Relaxed structures from a DFT study of Ga on Ta's site at the 1/2⟨111⟩ edge dislocation in Ta (Im-3m)

They can include metastable forms and reference structures, such as a clean host or a free molecule. Learned potentials proposed many of the starting structures, and made any amorphous part.

The defect in the dipole's cell (GaTa413), relaxed in PBEsol with the first 232 atoms held:
414
Lattice="32.7401 0 0 0.522 27.8847 -2.6796 0 0 8.0389" pbc="T T T"
Ta 11.855 17.828 -1.352
Ta 14.636 17.769 -1.359
Ta 6.124 22.392 -1.351
Ta 14.77 22.425 -1.352
Ta 9.01 22.459 -1.354
Ta 11.891 22.471 -1.352
Ta 20.839 26.683 -1.354
Ta 3.021 26.77 -1.357
Ta 6.016 26.922 -1.368
Ta 8.977 27.024 -1.365
Ta 6.289 17.736 -1.341
Ta 9.064 17.816 -1.35
Ta 17.841 26.846 -1.341
Ta 11.919 27.045 -1.347
Ta 14.866 26.98 -1.337
Ta 6.184 5.792 -0.051
Ta 9.29 5.956 -0.074
Ta 5.526 10.532 -0.064
Ta 8.22 10.731 -0.057
Ta 27.271 0.84 -0.009
Ta 24.329 0.877 -0.025
Ta 30.217 0.892 0.003
Ta 0.45 1.016 0.001
Ta 21.366 0.99 -0.026
Ta 18.372 1.148 -0.014
Ta 3.452 1.175 -0.011
Ta 6.456 1.334 -0.024
Ta 15.372 1.312 -0.002
Ta 9.433 1.44 -0.022
Ta 12.394 1.43 0
Ta 24.4 5.441 -0.013
Ta 27.278 5.415 -0.011
Ta 30.16 5.448 -0.01
Ta 0.31 5.53 -0.017
Ta 21.514 5.519 -0.007
Ta 3.221 5.647 -0.031
Ta 18.609 5.633 0.006
Ta 15.654 5.775 0.022
Ta 16.301 10.52 0.037
Ta 13.612 10.721 0.035
Ta 10.917 10.816 -0.008
Ta 8.166 15.443 -0.017
Ta 13.68 15.44 -0.005
Ta 10.923 15.487 -0.01
Ta 8.097 20.133 -0.005
Ta 13.757 20.134 -0.019
Ta 10.927 20.164 -0.012
Ta 5.075 24.625 -0.025
Ta 16.786 24.638 0.001
Ta 8.014 24.724 -0.022
Ta 13.852 24.733 -0.004
Ta 10.933 24.766 -0.014
Ta 12.561 5.95 0.053
Ta 7.46 8.271 1.176
Ta 10.058 8.4 1.231
Ta 26.304 3.124 1.326
Ta 29.222 3.143 1.336
Ta 23.382 3.18 1.318
Ta 32.152 3.226 1.341
Ta 20.44 3.291 1.316
Ta 2.375 3.358 1.334
Ta 17.459 3.445 1.331
Ta 5.379 3.523 1.317
Ta 14.437 3.62 1.349
Ta 8.407 3.675 1.308
Ta 11.422 3.705 1.332
Ta 2.052 7.918 1.29
Ta 4.8 8.064 1.252
Ta 7.261 13.045 1.297
Ta 10 13.134 1.318
Ta 15.557 17.735 1.316
Ta 7.211 17.77 1.335
Ta 9.994 17.827 1.328
Ta 12.784 17.816 1.326
Ta 7.087 22.419 1.327
Ta 15.732 22.398 1.326
Ta 9.971 22.469 1.326
Ta 12.85 22.462 1.329
Ta 1.018 26.662 1.331
Ta 4.022 26.824 1.318
Ta 18.84 26.792 1.334
Ta 15.854 26.941 1.343
Ta 7.006 26.964 1.311
Ta 9.959 27.041 1.319
Ta 12.899 27.032 1.338
Ta 17.931 8 1.388
Ta 15.235 8.176 1.435
Ta 15.479 12.982 1.357
Ta 12.756 13.113 1.352
Ta 12.629 8.385 1.503
Ta 4.202 5.692 2.644
Ta 7.202 5.856 2.614
Ta 10.363 5.958 2.646
Ta 6.424 10.602 2.617
Ta 9.121 10.777 2.63
Ta 28.251 0.848 2.677
Ta 22.357 0.944 2.652
Ta 25.311 0.855 2.658
Ta 31.204 0.927 2.684
Ta 1.449 1.067 2.677
Ta 19.371 1.094 2.661
Ta 4.454 1.229 2.664
Ta 16.371 1.258 2.674
Ta 7.45 1.376 2.654
Ta 13.385 1.398 2.68
Ta 10.42 1.453 2.664
Ta 25.359 5.426 2.667
Ta 28.238 5.42 2.67
Ta 22.477 5.488 2.669
Ta 31.122 5.47 2.668
Ta 1.277 5.566 2.659
Ta 19.581 5.592 2.681
Ta 16.645 5.724 2.694
Ta 13.601 5.907 2.734
Ta 17.199 10.456 2.713
Ta 14.51 10.66 2.716
Ta 11.815 10.803 2.696
Ta 6.336 15.366 2.664
Ta 14.595 15.405 2.675
Ta 9.084 15.467 2.664
Ta 11.843 15.481 2.672
Ta 6.216 20.083 2.682
Ta 9.04 20.15 2.671
Ta 14.699 20.112 2.657
Ta 11.871 20.161 2.666
Ta 3.096 24.533 2.661
Ta 17.771 24.595 2.679
Ta 6.058 24.664 2.655
Ta 8.988 24.746 2.66
Ta 14.828 24.707 2.678
Ta 11.906 24.763 2.67
Ta 8.321 8.349 3.827
Ta 5.696 8.124 3.917
Ta 27.276 3.122 4.009
Ta 21.424 3.248 3.995
Ta 24.357 3.154 4
Ta 30.196 3.165 4.017
Ta 0.395 3.265 4.02
Ta 3.371 3.411 4.008
Ta 18.457 3.39 4.005
Ta 6.389 3.582 3.99
Ta 15.448 3.561 4.022
Ta 9.412 3.696 3.997
Ta 12.428 3.689 4.02
Ta 2.975 7.963 3.957
Ta 10.906 8.393 4.021
Ta 5.456 12.93 3.983
Ta 16.379 12.921 4.033
Ta 8.17 13.087 3.979
Ta 10.92 13.139 4.009
Ta 13.668 13.081 4.038
Ta 8.136 17.797 4.011
Ta 10.925 17.831 4.008
Ta 13.711 17.797 4.004
Ta 5.159 22.36 4.012
Ta 8.049 22.442 4.005
Ta 13.809 22.446 4.009
Ta 16.695 22.367 4.003
Ta 10.931 22.473 4.006
Ta 2.019 26.716 4.007
Ta 19.839 26.737 4.01
Ta 5.021 26.875 3.994
Ta 16.845 26.896 4.022
Ta 7.993 26.998 3.992
Ta 10.939 27.048 4.005
Ta 13.882 27.01 4.021
Ta 18.849 7.953 4.055
Ta 16.126 8.109 4.093
Ta 13.497 8.335 4.184
Ta 26.291 0.843 5.343
Ta 23.344 0.906 5.332
Ta 20.37 1.039 5.337
Ta 17.372 1.202 5.349
Ta 5.456 1.284 5.339
Ta 8.444 1.413 5.335
Ta 26.318 5.417 5.347
Ta 29.198 5.43 5.35
Ta 23.439 5.462 5.347
Ta 32.085 5.498 5.346
Ta 2.246 5.605 5.333
Ta 5.189 5.74 5.317
Ta 8.249 5.922 5.276
Ta 4.627 10.466 5.299
Ta 7.32 10.672 5.3
Ta 10.018 10.806 5.327
Ta 7.25 15.409 5.342
Ta 10.004 15.482 5.346
Ta 12.814 20.15 5.343
Ta 15.638 20.085 5.333
Ta 9.983 20.16 5.349
Ta 4.088 24.581 5.337
Ta 7.038 24.697 5.336
Ta 9.961 24.76 5.342
Ta 29.233 0.866 5.36
Ta 32.195 0.968 5.363
Ta 2.45 1.121 5.352
Ta 11.407 1.449 5.353
Ta 14.378 1.357 5.36
Ta 20.549 5.554 5.356
Ta 17.63 5.677 5.368
Ta 14.644 5.837 5.394
Ta 11.507 5.959 5.377
Ta 15.404 10.589 5.397
Ta 12.712 10.77 5.39
Ta 15.508 15.362 5.352
Ta 12.762 15.465 5.354
Ta 7.156 20.11 5.358
Ta 18.76 24.547 5.355
Ta 15.805 24.675 5.359
Ta 12.879 24.753 5.352
Ta 9.189 8.391 6.52
Ta 3.892 8.011 6.624
Ta 6.586 8.191 6.572
Ta 25.331 3.135 6.682
Ta 28.249 3.129 6.692
Ta 22.405 3.211 6.675
Ta 31.172 3.193 6.699
Ta 1.382 3.31 6.697
Ta 19.451 3.338 6.679
Ta 4.373 3.466 6.682
Ta 16.456 3.501 6.696
Ta 7.401 3.637 6.664
Ta 10.419 3.708 6.684
Ta 13.432 3.663 6.708
Ta 19.771 7.909 6.722
Ta 6.357 12.991 6.659
Ta 14.575 13.037 6.719
Ta 9.083 13.117 6.666
Ta 11.839 13.132 6.7
Ta 17.023 8.051 6.76
Ta 14.357 8.252 6.83
Ta 11.758 8.401 6.805
Ta 25.509 17.113 -1.439
Ta 22.823 17.297 -1.42
Ta 20.115 17.489 -1.395
Ta 17.391 17.65 -1.374
Ta 26.711 21.908 -1.383
Ta 23.565 22.049 -1.403
Ta 20.579 22.206 -1.377
Ta 17.66 22.331 -1.361
Ta 26.804 26.434 -1.359
Ta 23.836 26.527 -1.365
Ta 28.193 17.088 -1.313
Ta 30.878 17.234 -1.302
Ta 0.833 17.426 -1.293
Ta 3.542 17.598 -1.32
Ta 29.973 21.98 -1.27
Ta 33.02 22.151 -1.317
Ta 3.222 22.284 -1.336
Ta 29.765 26.477 -1.338
Ta 32.755 26.608 -1.342
Ta 24.721 19.544 -0.209
Ta 22.087 19.776 -0.106
Ta 19.362 19.93 -0.064
Ta 24.495 10.09 -0.011
Ta 27.282 10.057 -0.012
Ta 30.07 10.093 -0.013
Ta 21.731 10.195 0.002
Ta 32.835 10.2 -0.027
Ta 2.825 10.347 -0.047
Ta 19 10.339 0.02
Ta 27.287 14.743 -0.013
Ta 24.557 14.82 -0.044
Ta 30.017 14.819 0.019
Ta 21.838 14.968 -0.042
Ta 32.737 14.967 0.018
Ta 2.704 15.147 0.004
Ta 19.133 15.146 -0.029
Ta 5.424 15.317 -0.012
Ta 16.418 15.312 -0.011
Ta 27.294 19.481 -0.014
Ta 2.487 19.924 0.041
Ta 5.277 20.05 0.007
Ta 16.576 20.053 -0.031
Ta 25.787 24.195 -0.025
Ta 28.798 24.19 0.003
Ta 22.765 24.323 -0.029
Ta 31.823 24.31 0.008
Ta 2.1 24.48 -0.011
Ta 19.754 24.495 -0.011
Ta 32.499 19.77 0.085
Ta 29.865 19.538 0.188
Ta 26.336 7.725 1.33
Ta 29.169 7.739 1.323
Ta 23.508 7.776 1.338
Ta 31.994 7.806 1.314
Ta 26.368 12.413 1.329
Ta 29.129 12.402 1.321
Ta 23.609 12.483 1.313
Ta 31.87 12.529 1.336
Ta 20.888 12.632 1.328
Ta 1.849 12.689 1.321
Ta 18.181 12.799 1.343
Ta 4.554 12.868 1.309
Ta 26.384 17.087 1.286
Ta 23.702 17.237 1.28
Ta 21.01 17.428 1.272
Ta 18.303 17.6 1.298
Ta 24.609 21.987 1.251
Ta 21.567 22.161 1.297
Ta 4.192 22.323 1.337
Ta 18.63 22.293 1.313
Ta 27.789 26.432 1.333
Ta 24.828 26.487 1.315
Ta 30.759 26.513 1.342
Ta 21.84 26.627 1.32
Ta 20.7 7.87 1.352
Ta 29.067 17.111 1.414
Ta 31.759 17.294 1.398
Ta 1.729 17.486 1.373
Ta 4.454 17.649 1.351
Ta 27.864 21.908 1.361
Ta 31.018 22.04 1.384
Ta 1.27 22.196 1.356
Ta 25.562 19.528 2.459
Ta 1.01 10.244 2.648
Ta 3.727 10.406 2.625
Ta 22.748 14.915 2.637
Ta 20.033 15.085 2.644
Ta 22.97 19.704 2.557
Ta 20.278 19.887 2.601
Ta 17.507 20.016 2.642
Ta 23.775 24.266 2.647
Ta 25.42 10.071 2.667
Ta 28.212 10.058 2.67
Ta 30.995 10.124 2.664
Ta 22.648 10.154 2.678
Ta 19.905 10.287 2.693
Ta 28.215 14.713 2.662
Ta 25.464 14.789 2.653
Ta 30.932 14.856 2.706
Ta 0.905 15.025 2.69
Ta 3.61 15.207 2.679
Ta 17.323 15.26 2.663
Ta 0.657 19.829 2.746
Ta 3.412 19.971 2.706
Ta 26.791 24.171 2.663
Ta 29.803 24.209 2.692
Ta 20.753 24.44 2.664
Ta 32.834 24.37 2.681
Ta 28.131 19.432 2.81
Ta 30.718 19.627 2.83
Ta 24.59 17.179 3.942
Ta 27.281 7.722 4.007
Ta 0.189 7.843 3.989
Ta 21.633 7.835 4.024
Ta 24.45 7.753 4.015
Ta 30.112 7.757 4
Ta 27.283 12.391 4.006
Ta 24.532 12.456 3.997
Ta 30.035 12.457 4.017
Ta 21.795 12.579 4.001
Ta 32.775 12.582 4.012
Ta 2.751 12.748 3.996
Ta 19.082 12.742 4.018
Ga 27.287 16.95 4.007
Ta 21.898 17.365 3.953
Ta 2.636 17.544 4.046
Ta 19.209 17.546 3.971
Ta 5.368 17.695 4.024
Ta 16.478 17.694 3.991
Ta 25.659 21.917 3.955
Ta 22.556 22.11 3.971
Ta 32.03 22.101 4.049
Ta 2.25 22.242 4.029
Ta 19.6 22.251 3.987
Ta 28.776 26.444 4.02
Ta 25.818 26.451 3.995
Ta 22.842 26.573 3.996
Ta 31.753 26.556 4.021
Ta 29.986 17.178 4.074
Ta 32.683 17.362 4.065
Ta 28.923 21.914 4.062
Ta 26.456 19.431 5.203
Ta 23.868 19.632 5.19
Ta 26.352 10.057 5.344
Ta 29.144 10.073 5.347
Ta 31.919 10.159 5.336
Ta 1.92 10.295 5.32
Ta 23.642 14.857 5.31
Ta 20.93 15.025 5.324
Ta 18.228 15.205 5.337
Ta 21.19 19.836 5.272
Ta 18.438 19.975 5.311
Ta 24.784 24.217 5.326
Ta 21.757 24.384 5.337
Ta 23.571 10.12 5.351
Ta 20.815 10.238 5.366
Ta 18.098 10.396 5.387
Ta 26.358 14.712 5.352
Ta 29.107 14.789 5.361
Ta 31.826 14.914 5.378
Ta 1.802 15.085 5.37
Ta 4.517 15.263 5.353
Ta 1.57 19.882 5.415
Ta 4.344 20.012 5.374
Ta 27.793 24.169 5.354
Ta 30.812 24.256 5.371
Ta 1.098 24.425 5.355
Ta 31.616 19.697 5.461
Ta 29.022 19.53 5.558
Ta 25.393 7.737 6.692
Ta 28.225 7.726 6.684
Ta 22.568 7.801 6.7
Ta 31.053 7.78 6.677
Ta 1.123 7.878 6.661
Ta 25.437 12.402 6.691
Ta 28.199 12.413 6.683
Ta 22.698 12.526 6.678
Ta 30.958 12.484 6.701
Ta 0.943 12.635 6.685
Ta 19.983 12.684 6.692
Ta 3.653 12.806 6.672
Ta 17.28 12.859 6.707

The defect in the dipole's cell (GaTa413), relaxed in PBEsol with the first 232 atoms held:
414
Lattice="32.7401 0 0 0.522 27.8847 -2.6796 0 0 8.0389" pbc="T T T"
Ta 25.494 17.116 -1.394
Ta 26.711 21.93 -1.378
Ta 26.803 26.438 -1.357
Ta 23.833 26.528 -1.364
Ta 3.021 26.77 -1.357
Ta 28.187 17.083 -1.33
Ta 30.885 17.22 -1.304
Ta 0.838 17.426 -1.303
Ta 29.965 21.97 -1.281
Ta 33.022 22.151 -1.322
Ta 29.767 26.477 -1.339
Ta 32.755 26.607 -1.344
Ta 24.707 19.549 -0.19
Ta 6.184 5.792 -0.051
Ta 9.29 5.956 -0.074
Ta 5.526 10.532 -0.064
Ta 27.271 0.84 -0.009
Ta 24.329 0.877 -0.025
Ta 30.217 0.892 0.003
Ta 0.45 1.016 0.001
Ta 21.366 0.99 -0.026
Ta 3.452 1.175 -0.011
Ta 24.4 5.441 -0.013
Ta 27.278 5.415 -0.011
Ta 30.16 5.448 -0.01
Ta 0.31 5.53 -0.017
Ta 21.514 5.519 -0.007
Ta 3.221 5.647 -0.031
Ta 18.609 5.633 0.006
Ta 15.654 5.775 0.022
Ta 24.496 10.09 -0.008
Ta 27.282 10.057 -0.012
Ta 30.071 10.093 -0.016
Ta 21.73 10.191 0.004
Ta 32.836 10.195 -0.029
Ta 2.827 10.346 -0.049
Ta 18.999 10.337 0.022
Ta 27.287 14.749 -0.013
Ta 24.538 14.805 -0.042
Ta 30.036 14.803 0.017
Ta 32.749 14.962 0.012
Ta 27.296 19.495 -0.019
Ta 25.784 24.198 -0.024
Ta 28.8 24.193 -0.001
Ta 31.823 24.31 0.005
Ta 2.1 24.481 -0.013
Ta 12.561 5.95 0.053
Ta 32.509 19.768 0.077
Ta 29.882 19.544 0.167
Ta 7.46 8.271 1.176
Ta 10.058 8.4 1.231
Ta 26.304 3.124 1.326
Ta 29.222 3.143 1.336
Ta 23.382 3.18 1.318
Ta 32.152 3.226 1.341
Ta 20.44 3.291 1.316
Ta 2.375 3.358 1.334
Ta 17.459 3.445 1.331
Ta 5.379 3.523 1.317
Ta 14.437 3.62 1.349
Ta 8.407 3.675 1.308
Ta 11.422 3.705 1.332
Ta 26.337 7.727 1.329
Ta 29.168 7.74 1.324
Ta 23.509 7.775 1.338
Ta 31.992 7.807 1.313
Ta 2.052 7.918 1.29
Ta 4.8 8.064 1.252
Ta 26.363 12.407 1.323
Ta 29.122 12.422 1.332
Ta 23.611 12.481 1.321
Ta 31.87 12.525 1.331
Ta 1.853 12.686 1.319
Ta 26.391 17.084 1.301
Ta 24.613 21.978 1.26
Ta 27.791 26.436 1.332
Ta 24.826 26.488 1.315
Ta 30.761 26.514 1.341
Ta 1.018 26.662 1.331
Ta 20.7 7.869 1.353
Ta 17.931 8 1.388
Ta 15.235 8.176 1.435
Ta 29.084 17.113 1.366
Ta 31.781 17.29 1.379
Ta 1.737 17.488 1.371
Ta 27.856 21.93 1.352
Ta 31.011 22.037 1.38
Ta 1.268 22.199 1.351
Ta 12.629 8.385 1.503
Ta 25.575 19.501 2.494
Ta 4.202 5.692 2.644
Ta 7.202 5.856 2.614
Ta 10.363 5.958 2.646
Ta 1.011 10.242 2.645
Ta 3.728 10.404 2.624
Ta 6.424 10.602 2.617
Ta 25.45 14.774 2.645
Ta 23.775 24.265 2.647
Ta 28.251 0.848 2.677
Ta 22.357 0.944 2.652
Ta 25.311 0.855 2.658
Ta 31.204 0.927 2.684
Ta 1.449 1.067 2.677
Ta 4.454 1.229 2.664
Ta 25.359 5.426 2.667
Ta 28.238 5.42 2.67
Ta 22.477 5.488 2.669
Ta 31.122 5.47 2.668
Ta 1.277 5.566 2.659
Ta 19.581 5.592 2.681
Ta 16.645 5.724 2.694
Ta 13.601 5.907 2.734
Ta 25.423 10.071 2.669
Ta 28.213 10.061 2.667
Ta 30.996 10.12 2.661
Ta 22.649 10.151 2.679
Ta 19.905 10.285 2.695
Ta 28.207 14.755 2.678
Ta 30.944 14.846 2.698
Ta 0.909 15.026 2.688
Ta 0.666 19.828 2.743
Ta 26.79 24.183 2.664
Ta 29.805 24.215 2.688
Ta 32.833 24.369 2.678
Ta 28.145 19.488 2.77
Ta 30.743 19.623 2.818
Ta 8.321 8.349 3.827
Ta 5.696 8.124 3.917
Ta 25.653 21.937 3.944
Ta 27.276 3.122 4.009
Ta 21.424 3.248 3.995
Ta 24.357 3.154 4
Ta 30.196 3.165 4.017
Ta 0.395 3.265 4.02
Ta 3.371 3.411 4.008
Ta 18.457 3.39 4.005
Ta 6.389 3.582 3.99
Ta 15.448 3.561 4.022
Ta 9.412 3.696 3.997
Ta 12.428 3.689 4.02
Ta 27.281 7.724 4.008
Ta 0.189 7.84 3.988
Ta 21.633 7.833 4.026
Ta 24.45 7.754 4.015
Ta 30.111 7.757 4.001
Ta 2.975 7.963 3.957
Ta 10.906 8.393 4.021
Ta 24.526 12.447 4
Ta 27.283 12.402 4.006
Ta 30.04 12.447 4.013
Ta 21.789 12.573 4.006
Ta 32.78 12.575 4.008
Ta 2.755 12.745 3.994
Ta 27.288 17.072 4.005
Ta 24.593 17.164 3.961
Ta 32.027 22.1 4.046
Ta 28.777 26.449 4.018
Ta 25.816 26.456 3.996
Ta 22.84 26.574 3.997
Ta 31.755 26.557 4.019
Ta 2.019 26.716 4.007
Ta 18.849 7.953 4.055
Ta 16.126 8.109 4.093
Ta 29.986 17.161 4.052
Ta 32.679 17.36 4.059
Ta 28.924 21.933 4.071
Ta 13.497 8.335 4.184
Ta 26.445 19.487 5.234
Ta 26.291 0.843 5.343
Ta 23.344 0.906 5.332
Ta 20.37 1.039 5.337
Ta 26.318 5.417 5.347
Ta 29.198 5.43 5.35
Ta 23.439 5.462 5.347
Ta 32.085 5.498 5.346
Ta 2.246 5.605 5.333
Ta 5.189 5.74 5.317
Ta 8.249 5.922 5.276
Ta 26.352 10.06 5.348
Ta 29.143 10.073 5.346
Ta 31.918 10.155 5.336
Ta 1.921 10.292 5.318
Ta 4.627 10.466 5.299
Ta 23.631 14.848 5.316
Ta 26.367 14.756 5.335
Ta 24.78 24.224 5.327
Ta 29.233 0.866 5.36
Ta 32.195 0.968 5.363
Ta 2.45 1.121 5.352
Ta 20.549 5.554 5.356
Ta 17.63 5.677 5.368
Ta 14.644 5.837 5.394
Ta 11.507 5.959 5.377
Ta 23.571 10.117 5.355
Ta 20.815 10.236 5.369
Ta 29.124 14.773 5.369
Ta 31.848 14.901 5.376
Ta 1.809 15.088 5.364
Ta 27.793 24.181 5.35
Ta 30.811 24.254 5.37
Ta 1.099 24.425 5.352
Ta 29.014 19.499 5.517
Ta 31.619 19.701 5.46
Ta 9.189 8.391 6.52
Ta 3.892 8.011 6.624
Ta 6.586 8.191 6.572
Ta 25.331 3.135 6.682
Ta 28.249 3.129 6.692
Ta 22.405 3.211 6.675
Ta 31.172 3.193 6.699
Ta 1.382 3.31 6.697
Ta 19.451 3.338 6.679
Ta 4.373 3.466 6.682
Ta 16.456 3.501 6.696
Ta 7.401 3.637 6.664
Ta 10.419 3.708 6.684
Ta 13.432 3.663 6.708
Ta 25.393 7.737 6.691
Ta 28.225 7.728 6.686
Ta 22.569 7.802 6.701
Ta 31.052 7.78 6.677
Ta 1.123 7.877 6.66
Ta 19.771 7.909 6.722
Ta 25.444 12.422 6.681
Ta 28.203 12.407 6.689
Ta 22.698 12.524 6.682
Ta 30.956 12.482 6.692
Ta 0.948 12.629 6.683
Ta 3.656 12.804 6.67
Ta 17.023 8.051 6.76
Ta 14.357 8.252 6.83
Ta 11.758 8.401 6.805
Ta 22.801 17.295 -1.402
Ta 20.103 17.49 -1.393
Ta 17.377 17.655 -1.377
Ta 14.635 17.775 -1.359
Ta 23.568 22.046 -1.4
Ta 20.572 22.208 -1.373
Ta 17.648 22.324 -1.363
Ta 9.019 22.454 -1.35
Ta 20.838 26.681 -1.353
Ta 6.016 26.921 -1.369
Ta 8.979 27.018 -1.368
Ta 3.545 17.599 -1.321
Ta 6.291 17.735 -1.338
Ta 9.071 17.815 -1.346
Ta 11.854 17.819 -1.346
Ta 3.225 22.286 -1.337
Ta 6.129 22.392 -1.347
Ta 14.765 22.421 -1.349
Ta 11.89 22.482 -1.343
Ta 17.841 26.844 -1.341
Ta 11.92 27.044 -1.349
Ta 14.867 26.977 -1.335
Ta 8.22 10.73 -0.056
Ta 22.077 19.774 -0.099
Ta 19.354 19.931 -0.058
Ta 18.371 1.146 -0.013
Ta 6.458 1.332 -0.025
Ta 15.371 1.31 -0.002
Ta 9.434 1.438 -0.022
Ta 12.394 1.43 0
Ta 16.301 10.521 0.037
Ta 13.612 10.722 0.034
Ta 10.917 10.818 -0.007
Ta 21.824 14.965 -0.038
Ta 2.711 15.147 0.002
Ta 19.124 15.148 -0.027
Ta 5.426 15.318 -0.011
Ta 16.417 15.311 -0.006
Ta 8.166 15.445 -0.018
Ta 10.922 15.48 -0.003
Ta 13.675 15.452 -0.009
Ta 2.492 19.928 0.039
Ta 5.285 20.05 0.011
Ta 8.109 20.13 -0.009
Ta 13.757 20.134 0.001
Ta 16.572 20.05 -0.044
Ta 10.929 20.16 -0.022
Ta 22.761 24.322 -0.027
Ta 19.753 24.494 -0.008
Ta 5.078 24.624 -0.024
Ta 16.79 24.64 0.009
Ta 8.017 24.72 -0.023
Ta 13.846 24.721 -0.01
Ta 10.932 24.77 -0.008
Ta 20.883 12.626 1.331
Ta 18.177 12.8 1.345
Ta 4.557 12.867 1.307
Ta 7.263 13.047 1.299
Ta 10.001 13.135 1.317
Ta 23.695 17.224 1.279
Ta 21.003 17.43 1.281
Ta 18.294 17.602 1.299
Ta 15.544 17.746 1.317
Ta 7.218 17.77 1.337
Ta 10.009 17.836 1.329
Ta 12.785 17.821 1.326
Ta 21.561 22.159 1.301
Ta 4.196 22.324 1.337
Ta 18.62 22.291 1.313
Ta 7.096 22.416 1.33
Ta 15.715 22.389 1.33
Ta 9.987 22.457 1.325
Ta 12.85 22.455 1.329
Ta 21.839 26.626 1.322
Ta 4.023 26.824 1.319
Ta 18.838 26.79 1.335
Ta 15.851 26.94 1.345
Ta 7.008 26.962 1.312
Ta 9.962 27.038 1.318
Ta 12.9 27.025 1.339
Ta 15.477 12.984 1.357
Ta 12.756 13.122 1.35
Ta 4.457 17.65 1.351
Ta 9.122 10.778 2.63
Ta 22.726 14.903 2.639
Ta 20.025 15.088 2.649
Ta 22.969 19.709 2.558
Ta 20.268 19.886 2.605
Ta 17.493 20.014 2.649
Ta 11.87 20.159 2.644
Ta 19.372 1.094 2.662
Ta 16.372 1.257 2.674
Ta 7.449 1.377 2.654
Ta 13.385 1.398 2.68
Ta 10.42 1.452 2.665
Ta 17.199 10.456 2.713
Ta 14.509 10.662 2.715
Ta 11.815 10.803 2.696
Ta 3.615 15.207 2.677
Ta 17.321 15.262 2.667
Ta 6.338 15.367 2.666
Ta 14.596 15.398 2.668
Ta 9.082 15.464 2.659
Ta 11.848 15.494 2.678
Ta 3.417 19.971 2.706
Ta 6.22 20.082 2.682
Ta 9.04 20.146 2.685
Ta 14.696 20.108 2.668
Ta 20.75 24.439 2.665
Ta 3.099 24.532 2.662
Ta 17.768 24.59 2.682
Ta 6.06 24.662 2.655
Ta 8.984 24.748 2.653
Ta 11.912 24.749 2.676
Ta 14.829 24.713 2.673
Ta 19.079 12.74 4.021
Ta 5.457 12.931 3.983
Ta 16.377 12.925 4.034
Ta 8.171 13.086 3.981
Ta 10.919 13.142 4.009
Ta 13.666 13.085 4.039
Ta 21.904 17.364 3.958
Ta 2.639 17.546 4.045
Ta 19.204 17.548 3.971
Ta 5.375 17.694 4.025
Ta 16.468 17.696 3.989
Ta 8.149 17.8 4.015
Ta 10.927 17.837 4.01
Ta 13.711 17.789 3.999
Ta 22.556 22.11 3.972
Ta 2.25 22.243 4.027
Ta 19.594 22.252 3.987
Ta 5.167 22.36 4.012
Ta 8.063 22.433 4.01
Ta 16.686 22.362 4.002
Ta 10.94 22.464 4.008
Ta 13.813 22.459 4.002
Ta 19.839 26.736 4.011
Ta 5.022 26.874 3.995
Ta 16.844 26.891 4.026
Ta 7.994 26.996 3.994
Ta 10.939 27.044 4.005
Ta 13.88 27.01 4.024
Ta 23.845 19.631 5.202
Ta 5.456 1.284 5.338
Ta 8.444 1.412 5.334
Ta 7.321 10.673 5.3
Ta 10.02 10.807 5.327
Ta 20.924 15.028 5.326
Ta 18.221 15.207 5.339
Ta 7.254 15.412 5.343
Ta 15.501 15.371 5.35
Ta 10.012 15.491 5.349
Ta 21.18 19.835 5.273
Ta 18.439 19.973 5.312
Ga 12.808 20.148 5.341
Ta 15.644 20.083 5.329
Ta 21.753 24.383 5.339
Ta 4.091 24.58 5.338
Ta 7.044 24.693 5.335
Ta 9.972 24.745 5.342
Ta 17.374 1.203 5.35
Ta 11.408 1.449 5.354
Ta 14.378 1.357 5.359
Ta 18.097 10.396 5.388
Ta 15.404 10.591 5.397
Ta 12.712 10.772 5.389
Ta 4.519 15.263 5.352
Ta 12.763 15.47 5.354
Ta 1.575 19.88 5.411
Ta 4.348 20.014 5.377
Ta 7.149 20.108 5.358
Ta 9.972 20.158 5.355
Ta 18.754 24.544 5.357
Ta 12.879 24.744 5.353
Ta 15.794 24.663 5.361
Ta 19.98 12.683 6.694
Ta 17.278 12.857 6.707
Ta 6.358 12.992 6.658
Ta 14.575 13.041 6.717
Ta 9.084 13.121 6.665
Ta 11.84 13.136 6.697
